DFT results

formula; space group; case; method; volume [Å³ per atom]
MnFeZn4; No. 123; uniaxially strained by -0.8% along [100]; r²SCAN; 13.6
LaGa4; No. 139; -; vdW-DF; 22.7